Simulation summary

According to LDA, MoSnTe₄ (P3m1, No. 156) has a calculated band-gap energy of 0.00 eV.
At the PBE+D4 level, Cd3ZnTe2Se2 (Pm) (-2.25% biaxial strain in the (001) plane) shows a calculated band-gap energy of 0.35 eV.
According to PBEsol+D3(BJ), Al₄TeSe₂S (P3m1, No. 156) has a calculated band-gap energy of 0.60 eV.
At the HSEsol level, CaTiAsBr (Pmm2, No. 25) shows a calculated band-gap energy of 0.00 eV.
At the LDA level, CaCu₅ (P6/mmm, No. 191) (+1.5% biaxial strain parallel to (0001), zero out-of-plane strain) shows a calculated band-gap energy of 0.00 eV.
According to PBEsol, KCuTiN₂ (P-4m2, No. 115) has a calculated band-gap energy of 1.05 eV.
At the PBE level, LiSnO₃ (P4mm, No. 99) shows a calculated band-gap energy of 0.00 eV.
Experimentally, ZnS (F-43m) has a band gap of 3.8 eV (cubic, single crystal). At the HSE06@PBE level, zinc-blende ZnS (F-43m) shows a calculated band-gap energy of 3.13 eV.
In the lab, unstrained CaAu5 (AuBe5 type, F-43m) shows a band gap of 0 eV (a metal, no gap). According to PBEsol, CaAu5 (F-43m) (-3% biaxial strain in the (111) plane, other dimensions held) has a calculated band-gap energy of 0.00 eV.
At the HSE03 level, LiMnNbO₄ (P4₃22, No. 95) (remark: not the ground state) shows a calculated band-gap energy of 3.03 eV.
At the r2SCAN level, Ti₄Co₇Ge₆ (Im-3m, No. 229) (under an applied pressure of 6 GPa) shows a calculated band-gap energy of 0.00 eV.
According to GW (G0W0 from PBE), WMo₃S₃Te₅ (Pm, No. 6) has a calculated band-gap energy of 1.01 eV.
According to HSE06@PBE, TaNbO5 (I4mm) has a calculated band-gap energy of 3.17 eV.
At the PBE level, KAgAlF₅ (Pmmm, No. 47) (+2.25% [001]/[100] shear strain) shows a calculated band-gap energy of 3.18 eV.
According to HSE06@PBE, GaIn2BN4 (Cm) has a calculated band-gap energy of 1.29 eV.
At the HSE06@PBE level, a two-dimensional structure of SnBiSbTe₄ (+1% in-plane uniaxial strain perpendicular to the shortest lattice vector) shows a calculated band-gap energy of 0.92 eV.